Calculated properties

## pristine RuAl (110) facet, surface Al atom (bonded to 6 Ru and 3 Al, and to S of the adsorbate; 0.2 Å below the adsorbate-free surface's top heavy atom) beside intact adsorbed thiophene, coverage 1.00 × 10¹⁴ cm⁻²
RPBE ΔSCF on r2SCAN+rVV10 geometries results
remark: its lab check passed, but had no case like this; its calibration, in a metal, may not carry over; at best metastable, as a reacted form is lower
E_B(Al 2p3/2) (E_F = 0, calibrated to one experimental line): 72.31 eV

## a-Al2O3 with F coverage of 7.2 nm⁻², surface Al atom (bonded to F and 3 O; 1.6 Å below the adsorbate-free surface's top heavy atom) beside intact adsorbed HF, coverage 0.90 × 10¹⁴ cm⁻²
r2SCAN ΔSCF on r2SCAN+rVV10 geometries results
remark: its lab check passed, but had no case like this; one small patch, and a learned potential made the glass; the surface is metastable, as it has a lower form; its calibration, in a metal, may not carry over; at best metastable, as a reacted form is lower; a bond of the surface opens
BE(Al 2p3/2) relative to E_vac of the surface prior to adsorption (single-line experimental calibration): 81.05 eV